compound; case; theory; remark; E_b,n (classical, CC diagram, q = -1 before capture) [eV]; Marcus-theory energy barrier to electron capture, initial charge -1 [eV]
baddeleyite-type HfO₂; defect pair of a Ti atom occupying a Hf lattice site and an interstitial N atom, spin-polarized, total moment 0 μB at charge state -1 and 1 μB at charge state -2, not the lowest-energy structure but a metastable one at charge state -2; HISS; "one charge is never the lowest (negative U); one vibration describes it poorly; such barriers missed their lab check, and real ones can be far lower"; 0.43; 0.19